Simulation summary

1. NiAl in Pm-3m, randomly placed Ga atoms on Al sites, 6.1 per 100 lattice sites, or 12% of the Al sites: DFT (PBEsol) shortest distance from Ga to the nearest Ga 2.89 Å, shortest distance from Ga to the nearest Al 2.85 Å, shortest distance from Ga to the nearest Ni 2.47 Å, shortest distance from Al to the nearest Al 2.84 Å, shortest distance from Al to the nearest Ni 2.46 Å, shortest distance from Ni to the nearest Ni 2.84 Å